Computed values

We ran r2SCAN+rVV10 on SbHCl6 (space group P-1) and found that its electron effective mass is 3.90 m_0.

We ran r2SCAN+rVV10 on C4H8BNaO4 (space group C2/c) and found that its electron effective mass is 1.50 m_0.